crystal; space group; case; theory; remark; result
interstitial Ca atom in a-SiC:H with 42% H; -; Fermi energy at midgap; r2SCAN+rVV10 on r2SCAN geometries; "not checked against measurements; the glass is a bond-switching model; no lower charge was tried"; stable charge state q 0.00 e
Sn3Zr5Si; P63/mcm; DFT-r2SCAN optimised crystal structure; PBEsol + Boltzmann transport with a constant mean free path; not checked against measurements; "transverse ordinary magnetoresistance Δρ/ρ0 (three-axis mean, B × mean free path = 100 T·nm) 4.0 %; transverse ordinary magnetoresistance Δρ/ρ0 (three-axis mean, B × mean free path = 1000 T·nm) 79 %; longitudinal Lorentz-force magnetoresistance Δρ/ρ0 (three-axis mean, B × mean free path = 100 T nm) 2.0 %; longitudinal Lorentz-force magnetoresistance Δρ/ρ0 (three-axis mean, B × mean free path = 1000 T nm) 26 %"
SiO2 in a low-density amorphous state; -; one Kr atom, passing through a ring of 8 Si and 8 O at one periodic cell's bottleneck, centred 2.36 Å from the nearest atom of the undisturbed structure, closest contact 2.78 Å between Kr of the gas and O of the glass; r2SCAN+rVV10; "not checked against measurements; the glass is a bond-switching model"; "Ea for permeation (highest transition state on the easiest route through the glass vs. the free gas) 1.00 eV; migration energy Em (deepest site to the peak of the lowest-barrier path across the glass) 1.25 eV; change in the permeation barrier due to zero-point motion 0.02 eV"
wurtzite AlN co-doped with Ca (8.33% of cation sites) and Si (8.33% of cation sites); -; zero external stress, random alloy modelled by one Al40Ca4Si4N48 SQS, no domain walls; DFT-LDA; not checked against measurements; "piezoelectric stress constant e33 1.67 C/m²; piezoelectric stress constant e31 -0.59 C/m²; piezoelectric stress constant e15 -0.42 C/m²; e31,f -1.19 C/m²"
aluminum (100) surface, bare before adsorption, with 12.6 × 10¹⁴ H atoms/cm² adsorbed; -; surface unit cell of 1.27 nm²; r2SCAN+rVV10; -; "mean QTAIM (Bader) atomic charge in the starting surface, surface Al subsequently bonded to 3 added H 0.00 e; post-modification mean Bader charge of surface Al bound to 3 added H 1.41 e; mean d(Al–Al) of intact back bonds, pre-modification, surface Al receiving 3 added H 2.839 Å; mean Al–Al back-bond length after modification, intact back bonds of surface Al bonded to 3 added H 2.859 Å"
In-Ga-Zn oxide (amorphous, 2:2:1 metal atomic ratio); -; "In atom (bonded to 6 O; to 5 O without the defect; 2.62 Å from the defect) at interstitial H (charge -1; as a hydroxyl; nearest metals In at 2.6 Å, In at 2.6 Å, In at 2.8 Å, Zn at 3.1 Å and In at 3.2 Å)"; LAK on r2SCAN geometries; "such values missed their lab check, which had only other elements; a learned potential made the glass; metals trap two of the electrons, and in HSE06 such forms are almost never as stable as charge +1; includes a lasting rearrangement of the glass"; quadrupole coupling constant C_Q of ¹¹⁵In 110 MHz
the reaction Al(C2H5)3* + TiI4* → Al(C2H5)3I* + TiI3* on Al-terminated γ-TiAl(110); -; -; r2SCAN+rVV10//rev-vdW-DF2; "the same calculation in rev-vdW-DF2 missed its lab check; the energy of spin polarization is rev-vdW-DF2's; an adsorbed state has a lower form, perhaps behind a barrier; a lower minimum lies just before the saddle; only an estimate, as no saddle converged; the slab's lower magnetic state isn't used; the top lies below the separated reactants or products"; Ea relative to separately adsorbed reactants -0.70 eV
reaction Ir(Me-amd)(CO)2* + O* → Ir(CH3NC(CH3)NCH2)(CO)2* + OH* on Ir(111); -; Me-amd: N,N'-dimethylacetamidinate; harmonic transition-state theory on rev-vdW-DF2; this method missed its lab check on barriers; "log10 k_fwd (s⁻¹ per site, unit coverages) at 200 °C 0.0; log10 k_fwd (s⁻¹ per site, unit coverages) at 300 °C 2.1; log10 k_fwd (s⁻¹ per site, unit coverages) at 400 °C 3.6; log₁₀(k_−1/s⁻¹), reverse step, per site with θ = 1 for each reacting adsorbate, T = 300 °C 3.4"
orthorhombic Ta3N5; -; B_{N} defect, Wyckoff position 4c, coordinated by 4 Ta at an average distance of 2.14 Å; HSE; -; "minimum B–N interatomic distance in charge state 0 1.44 Å; magnitude of the B displacement from its lattice site for defect charge 0 2.20 Å; minimum B–Ta interatomic distance in charge state -2 2.09 Å; magnitude of the B displacement from its lattice site for defect charge -2 0.05 Å"
bare α-Al2O3(0001); -; "surface Al atom (bonded to 3 O, and to N of the adsorbate; 0.5 Å above the adsorbate-free surface's top heavy atom) beside reacted Ta(NMe2)5 (split into C8H24N4Ta (on Al and O) and C2H6N (on Al)), coverage 0.73 per nm²"; r2SCAN on r2SCAN+rVV10 geometries; other products may be lower; "net Bader charge of the aluminum atom in the ground state 2.47 e; Bader charge on Al in the core-hole state, including the charge of the hole 2.93 e"
HCOO adsorbate on ruthenium (0001) with ethylbenzene preadsorbed at an areal density of 1.3 nm⁻²; -; 1.59 nm² cell, PhEt: ethylbenzene; RPBE//rev-vdW-DF2; the same calculation in rev-vdW-DF2 missed its lab check on clean surfaces; formation energy (gas-phase references: H2O, CH4, H2) 1.58 eV
gaseous CH2FCl; -; name: chlorofluoromethane; binary-encounter-Bethe (BEB) theory on Hartree-Fock orbitals with an ωB97M-V threshold; not checked against measurements; electron energy E_max at peak ionization cross section 86 eV